{"formula": "OH-terminated α-cristobalite SiO₂(101) with 4.9 single Si-OH groups per nm²", "case": "band of the O-H stretch of weakly hydrogen-bonded OH bonded to Si (the lower in wavenumber of 2 such; one mode per cell) at the reacting site before the step O-H* + InMe3 → O-InMe2* + CH4, 1.6 nm² supercell", "xc": "rev-vdW-DF2", "mean internuclear distance r of the bonds taking part in the stretch [Å]": 0.981}